First-principles data

formula & case & theory & remark & log10 of the uptake rate on oxidised W over that on SiOCH (250 °C) & log10 of the uptake rate on oxidised W over that on SiOCH (350 °C) \\
\hline
amorphous WO3 with 4.1 OH per nm² (a model of tungsten's native oxide) versus methylated amorphous SiO2 (a model of SiOCH), with 2.8 Si-CH3 and 1.4 OH per nm² & initial uptake of bis(ethylcyclopentadienyl)ruthenium with no inhibitor, precursor pressure of 10 Pa & transition-state theory on rev-vdW-DF2//r²SCAN+rVV10 (no better than guessing on published processes) & this method missed its lab check on sticking probabilities; first steps on ideal surfaces, not a film's selectivity; one patch of a glass that a learned potential made; the slab may have a lower form; this approach missed its lab check on selectivity; uptake on SiOCH may be too high; uptake on oxidised W may be too low & 9.6 & 8.2 \\